When initially clean diamond(100)-(2×1) with symmetric dimers after adsorption of 19.8 H atoms per nm² (A = 1.01 nm² per surface cell) is calculated with r²SCAN+rVV10 (remark: a rebuilt layer, which a real surface needn't reach; r2SCAN+rVV10's magnetism here may be an artefact), the avg. Bader partial charge prior to modification, surface C binding 1 added H is -0.04 e, the average Bader charge on surface C atoms with 1 added H, after surface modification is 0.01 e, the initial mean bond distance to back-bonded C neighbors, intact bonds, for surface C that takes up 1 added H is 1.469 Å and the average length of the unbroken C–C back bonds after surface modification, for surface C atoms with 1 added H attached is 1.563 Å. We ran r²SCAN+rVV10 on a Ga dangling bond back-bonded to three N atoms near the interface of SiO2 on the polar faces of Al0.25Ga0.75N (0.6 Å into the Al0.25Ga0.75N from interface 1, the metal face, (0001), of Al0.25Ga0.75N against SiO2, total charge 0, reaction: Ga• + H2 → Ga-H + H) (remark: one path at one site in one model; the H2 is bound to the site; the released atom ends up bonded, not free; not checked against measurements) and found that its activation barrier in the forward direction is 0.99 eV, its activation energy of the reverse reaction is 0.81 eV and its reaction energy is 0.18 eV. We ran HSE06+rVV10 on r²SCAN+rVV10 geometries on lone gallium atom on a free-standing one-layer GaS membrane with one missing S atom in the top face (remark: the same calculation in r2SCAN+rVV10 missed its lab check; may not be converged) and found that its maximum binding energy over all sites, relative to the free atom (positive = bound) is 2.02 eV, its transition-state energy relative to the isolated atom, for passage through the sheet is 0.65 eV, its ΔE_min (ref. adatom on pristine sheet) is -1.21 eV and its relative energy of the pass-through transition state (zero: adatom on pristine sheet) is 1.47 eV. We ran HISS on a Si dangling bond (backed by three O) with added F near the interface of SiO2 on Si(001) (3.1 Å into the a-SiO2 from interface 1) (remark: one site in one model; the site was built around H, so may be tight; a lower structure may be missing; not checked against measurements) and found that its defect passivation energy with chemical potentials set by F2 molecules (Fermi energy at Si midgap, negative if exothermic) is -6.52 eV and its reaction energy for passivation by HF with release of 1/2 H2 (E_F at Si mid-gap, negative = exothermic) is -3.48 eV. We ran LAK ΔSCF on r²SCAN geometries on a Zn atom (neighbours O at 1.97, 1.98 and 2.00 Å; H at 1.66 Å; nearest metal Zn at 2.99 Å; 1.66 Å from the defect) at interstitial H (charge -1; as H on metal; nearest metals Zn at 1.7 Å, Zn at 1.7 Å, Ga at 2.8 Å, Zn at 3.0 Å and In at 3.1 Å) in In-Ga-Zn oxide (amorphous, 5:1:6 metal atomic ratio) (remark: not checked against measurements; a learned potential made the glass; usually not the lowest form at this charge; without the cell's charged background, about 0.2 eV higher per unit of positive charge) and found that its Zn 2p BE shift vs. mean Zn BE of the defect-free film is 0.06 eV. When an O atom (bonded to 1 H at 1.07 Å and 3 Ga at 1.92 to 2.09 Å; bonded to the added H; 3.7 Å into the β-Ga2O3 from the interface) at an O vacancy with added H (charge +3; 4.6 Å into the β-Ga2O3 from the interface) in a stack of a-Al2O3/β-Ga2O3(-201) is calculated with DFT-HSE06 (remark: one small model of the interface; the glass has partly ordered; includes a wider rearrangement of the stack; atoms move off their sites; the passivant doesn't stay bonded at the defect), the ground-state O partial charge from intrinsic atomic orbitals is -0.68 e. When an O atom (bonded to 2 In and 1 Ga; to 3 In and 1 Ga without the defect; 3.45 Å from the defect) at an O vacancy (charge 0; the missing O was bonded to 3 In and 1 Ga; nearest metals In at 1.9 Å, In at 2.2 Å, In at 2.5 Å, Ga at 3.1 Å and Ga at 3.5 Å) in indium gallium oxide (amorphous, 3 In per 1 Ga) is calculated with LAK on r²SCAN geometries (remark: such values missed their lab check; a learned potential made the glass; it may ionize in a larger cell; includes a lasting rearrangement of the glass), the ¹⁷O QCC (C_Q) is 4.12 MHz. When C2H2 adsorbed on W(110) is calculated with RPBE//rev-vdW-DF2 (remark: the same calculation in rev-vdW-DF2 missed its lab check on binding energies), the harmonic-oscillator adsorption free energy at 10 Pa, 200 °C is -2.58 eV, the harmonic-oscillator adsorption free energy at 10 Pa, 300 °C is -2.32 eV and the harmonic-oscillator adsorption free energy at 10 Pa, 400 °C is -2.06 eV. When PF3* ⟶ PF2* + F* at the Si-terminated (011) facet of IrSi (lattice constants b < a < c) is calculated with RPBE//rev-vdW-DF2, the activation energy from the adsorbed reactant is 0.47 eV and the transition-state energy referenced to the vapor-phase reactant is -0.23 eV. When an O atom (bonded to 4 In at 2.12 to 2.34 Å) in amorphous In-Ga-Zn oxide (In:Ga:Zn = 10:1:1) (defect-free, quenched sample 4) is calculated with HSE06 on r²SCAN geometries (remark: such values missed their lab check; a learned potential made the glass), the ¹⁷O QCC (C_Q) is 2.45 MHz. We ran r²SCAN+rVV10 + transition-state theory with a kT/h prefactor on an O vacancy near the interface of monoclinic-phase HfO2(001) on an amorphous SiO2 layer (2.2 Å into the amorphous SiO2 from interface 1, total charge 0, reaction: among the atoms of Si-Si + a free H atom, a step that breaks Si-Si and Si-O and forms Si-H) (remark: one path at one site in one model; a more direct path may be much lower; not checked against measurements) and found that its decadic logarithm of the ZPVE-corrected rate constant of the reverse reaction in s⁻¹ at 125 °C is -1.4 and its decadic logarithm of the ZPVE-corrected rate constant of the reverse reaction in s⁻¹ at 400 °C is 4.7. When the reaction O-H* + Ru(tmm)(CO)3 → O-Ru(CO)3(tmm·H)* (Ru(tmm)(CO)3 = tricarbonyl(trimethylenemethane)ruthenium) at a full inhibitor layer of bis(dimethylamino)dimethylsilane (bound by SiMe2(NMe2)2 + H* → SiC4H12N* + C2H7N; 2.3 per nm²), less one molecule per cell, on hydroxylated monoclinic ZrO2(-111), with 4.5 bridging OH per nm² (1.33 nm² cell) is calculated with optB88-vdW//r²SCAN+rVV10 (remark: not checked against measurements), the E_TS − E(separated reactants) is 0.13 eV, the activation energy from the adsorbed state is 1.24 eV, the change in transition-state energy due to the inhibitor (inhibited − uninhibited, most favorable site on each) is 0.00 eV and the adsorbed-product state energy with respect to the isolated reactants is -0.51 eV. When the etch step (*Ge)3GeF + H2O(g) → (*Ge)2GeF(OH) + *GeH (H2O breaking the Ge-Ge back bond) on H-terminated Ge(111) (one H per surface Ge atom) (1.25 nm² slab model) is calculated with r²SCAN+rVV10, the Ge-O distance at the transition state (a bond that the reaction forms) is 1.90 Å, the Ge-H distance at the transition state (a bond that the reaction forms) is 1.73 Å, the scissile O–H bond length in the transition structure is 1.28 Å, the TS bond distance of the Ge–Ge bond cleaved in the reaction is 3.21 Å and the lower-bound value of the transition structure's imaginary frequency is 910 cm^-1. We ran rev-vdW-DF2 on SiH2CH2CHCH2 adsorbed on Si-terminated NiSi2(111) (remark: this method missed its lab check) and found that its formation energy relative to CH4(g), SiH4(g) and H2(g) is 1.61 eV. When the reaction Mo(NMe2)4 → C8H23MoN4* + H* (by C-H scission; Mo(NMe2)4 = tetrakis(dimethylamido)molybdenum) at a full inhibitor layer of acetylacetone (enol) (bound by Hacac → C5H7O2* + ½ H2; 3.3 per nm²), less one molecule per cell, on clean molybdenum (110) surface (slab cell with a surface area of 1.54 nm²) is calculated with optB88-vdW//r²SCAN+rVV10 (remark: not checked against measurements; an unconfirmed saddle), the E_TS − E(separated reactants) is -0.09 eV, the activation energy from the adsorbed state is 1.04 eV and the change in transition-state energy due to the inhibitor (inhibited − uninhibited, most favorable site on each) is 3.33 eV. We ran RPBE//r²SCAN+rVV10 on AlN(10-10), with one NH2 on each top Al and one H on each top N, after replacing 6.5 NH2 per nm² by F (A = 0.93 nm² per surface cell) and found that its vacuum level shift relative to the unmodified surface, referenced to the electrostatic potential deep in the slab is 2.42 eV. We ran transition-state theory on rev-vdW-DF2//r²SCAN+rVV10 on the etch step (*O)2SiF2 + H2S(g) → (*O)SiF2(SH) + *OH (H2S breaking the Si-O back bond; once the site has reacted with 1 HF) on amorphous SiO2 surface with a coverage of 4.1 OH/nm² (at the silicon atom that originally has 1.57 and 1.58 Å Si-F bonds and 1.60 and 1.61 Å Si-O bonds, losing the 1.61 Å bond, 1.45 nm² per cell) (remark: r2SCAN+rVV10 missed its lab check on barriers; one patch of a glass that a learned potential made; one site of one small amorphous model; the surface is metastable, as it has a lower form) and found that its base-10 logarithm of the reaction rate in s⁻¹ per unoccupied site, starting from the gaseous reactant at 1 Torr and 25 °C is -18.4, its base-10 logarithm of the reaction rate in s⁻¹ per unoccupied site, starting from the gaseous reactant at 1 Torr and 250 °C is -9.8, its base-10 logarithm of the reaction rate in s⁻¹ per unoccupied site, starting from the gaseous reactant at 1 Torr and 600 °C is -5.0, its log10 k (k in s⁻¹, reaction from the adsorbed state, 25 °C) is -14.3, its log10 k (k in s⁻¹, reaction from the adsorbed state, 250 °C) is -3.3 and its log10 k (k in s⁻¹, reaction from the adsorbed state, 600 °C) is 2.5. When the etch step *RuO2Cl + *Cl → RuO2Cl2(g) (the Ru is an adatom, and takes Cl from the terrace) on (0001) surface of ruthenium carrying 4.0 Cl per nm² on the terrace (A = 1.01 nm² per surface cell) is calculated with r²SCAN+rVV10, the ruthenium-chlorine distance in the transition-state geometry, for the bond that forms is 3.21 Å, the r‡(Ru-Cl), shorter of two cleaved bonds is 3.34 Å, the r‡(Ru-Cl), longer of two cleaved bonds is 3.42 Å and the lower bound for the TS imaginary mode (magnitude) is 100 cm^-1. When Ta replacing Si in 4H-CSi (k configuration on the Si sublattice, M(q = 0) = 1 μ_B, M(q = -1) = 2 μ_B) is calculated with DD-r²SCAN (remark: such values missed their lab check), the energy released on relaxing charge state 0 from the equilibrium geometry of charge state -1 to its own is 0.38 eV, the S (q = 0, from the q = -1 geometry) is 13, the effective phonon energy ħΩ in charge state 0, along the 0/-1 configuration coordinate is 25 meV, the energy released on relaxing charge state -1 from the equilibrium geometry of charge state 0 to its own is 0.34 eV, the S (q = -1, from the q = 0 geometry) is 12 and the effective phonon energy ħΩ in charge state -1, along the 0/-1 configuration coordinate is 23 meV. When interstitial F in amorphous In-Ga oxide (In:Ga = 1:1) (at a site where it rests at charge -1 as a fluoride ion, with F bonded to Ga at 1.82 Å, In at 2.42 Å, Fermi level at the conduction band minimum, against ½F2) is calculated with DD-PBE0 (remark: a learned potential made the glass; not checked against measurements; one site in one model; includes a lasting rearrangement of the glass), the formation energy in charge state -1 is -3.47 eV. We ran rev-vdW-DF2//r²SCAN+rVV10 on the reaction AlBr* + F* + SiBr4(g) → AlBr2* + SiFBr3(g) at a top Al atom (originally bonded to 3 O and 3 F) on α-Al2O3(0001) slab with a fluorinated surface holding 15.3 F per nm² (A = 1.37 nm² per surface cell) (remark: not checked against measurements; a state may be metastable) and found that its ΔE_uptake of the ligand is 1.25 eV. We ran r²SCAN+rVV10 on r²SCAN geometries on an Ru atom dissolved interstitially in amorphous AlN (0 charge state, average over supercells) (remark: not checked against measurements; a learned potential made the glass; charge or spin leaves the guest in some cells) and found that its migration barrier over 10 Å from the lowest-energy site is 3.42 eV. When the gas-phase reaction SnCl3(OiPr) → SnHCl3 + Me2CO is calculated with transition-state theory on CCSD(T)//PBE0-D3(BJ) (remark: not checked against measurements), the log10 k_uni (s⁻¹) in the high-pressure limit at 200 °C is -8.7, the log10 k_uni (s⁻¹) in the high-pressure limit at 300 °C is -4.9 and the log10 k_uni (s⁻¹) in the high-pressure limit at 400 °C is -2.2. We ran rev-vdW-DF2 on OH adsorbate on a clean TiN(100) substrate (coverage 0.86 × 10¹⁴ cm⁻², molecular state) (remark: the same calculation in r2SCAN+rVV10 missed its lab check) and found that its E_ads (negative for stable adsorption) is -4.03 eV. We ran HSE06 ΔSCF on r²SCAN+rVV10 geometries on an O atom (in C2H3O2; bonded to C, and to 2 Y of the surface) of reacted acetic acid (split into C2H3O2 (on Y) and H (on O)) on bare (111) surface of cubic bixbyite Y2O3 (0.52 nm⁻² coverage) (remark: its lab check passed, but had no case like this; other products may be lower) and found that its O 1s XPS peak position on a binding-energy scale zeroed at the adsorbate-free surface's vacuum level and calibrated with one measured line is 536.76 eV and its E_B(O 1s) − E_B(substrate O 1s) is 3.01 eV. When the surface reaction cyclo[C(CH3)CH2CH2CH2CH2](ads) → cyclo[C(CH3)CH2CH2CH2CH](ads) + H(ads) on PtSi(011) (Si termination, b < a < c setting) is calculated with rev-vdW-DF2, the carbon-hydrogen distance in the activated complex (bond being broken) is 1.87 Å, the TS imaginary mode frequency with a frozen slab (absolute value) is 573 cm^-1, the total net Bader charge of the adsorbed species in the TS geometry is -0.69 e and the ZPE(TS) − ZPE(reactant state) is -0.17 eV. We ran LAK + a Boltzmann-Landauer line model on a polycrystalline fcc Cu interconnect line with a 0.5 nm nonconducting liner (trench twice as deep as wide, 295 K, diffuse walls, grains as long as the conductor is wide) (remark: not checked against measurements; some of the line model's inputs missed their lab checks; the grain boundaries' resistance may not be converged; the grain boundaries' resistance may depend on the cell) and found that its R/L (w_trench = 8 nm) is 1050 Ω/μm, its R/L (w_trench = 10 nm) is 533 Ω/μm, its R/L (w_trench = 15 nm) is 162 Ω/μm, its R/L (w_trench = 20 nm) is 72.2 Ω/μm and its R/L (w_trench = 50 nm) is 6.53 Ω/μm. We ran ωB97X-D3(BJ) on gaseous SnH3Et⁻ (doublet, anion of: ethyltrihydridotin) (remark: the ion is at best metastable) and found that its shortest distance from the central tin atom to a ligand hydrogen atom is 1.762 Å, its longest center-to-ligand Sn–H distance is 1.897 Å, its center–ligand internuclear distance R(Sn–C) is 2.202 Å, its smallest C–Sn–H bond angle is 91 °, its widest C–Sn–H angle is 101 ° and its smallest H–Sn–H bond angle is 97 °. We ran binary-encounter-Bethe (BEB) theory on Hartree-Fock orbitals with an ωB97M-V threshold on gaseous NH2F (name: fluoroamine) (remark: not checked against measurements) and found that its electron-impact ionization rate constant (Maxwellian EEDF, T_e = 2 eV) is 3.2e-17 m³/s, its electron-impact ionization rate constant (Maxwellian EEDF, T_e = 3 eV) is 3.2e-16 m³/s, its electron-impact ionization rate constant (Maxwellian EEDF, T_e = 5 eV) is 2.6e-15 m³/s and its electron-impact ionization rate constant (Maxwellian EEDF, T_e = 10 eV) is 1.7e-14 m³/s. We ran DD-RSH-CAM on H replacing As in AlAs (remark: a charge may not be stable) and found that its (0/−) acceptor level above the valence band is 1.78 eV, its (0/−) acceptor level below the conduction band is 0.45 eV, its (−/2−) double acceptor level above the valence band is 1.97 eV and its (−/2−) double acceptor level below the conduction band is 0.26 eV. When an H on metal at an O vacancy holding two H (charge 0) in In-Ga-Zn oxide (amorphous, 4:2:3 metal atomic ratio) is calculated with HSE06 on r²SCAN geometries (remark: such values missed their lab check, which had only other elements; a learned potential made the glass), the absolute ²H quadrupole coupling constant C_Q, averaged over 10 sites is 0.061 MHz, the ²H quadrupole coupling e²qQ/h (C_Q), smallest magnitude among 10 sites is 0.034 MHz, the ²H nuclear quadrupole coupling constant C_Q (absolute value, maximum over 10 sites) is 0.095 MHz and the 1σ width of the distribution of ²H quadrupolar coupling (C_Q) magnitudes over 10 sites is 0.020 MHz. We ran DFT-HSE06 on a vacancy–Fe defect pair (v_{N}–Fe_{Ga}) in GaN (charge 0, spin 2, about Cs symmetry, nucleus: N with 3 Ga at 1.91 to 1.94 Å and 1 Fe at 2.02 Å, 2.02 Å from the atom with the most spin, mean of 2 alike) and found that its l = 1 component of the spin population in the atom's PAW sphere is 0.030 electrons.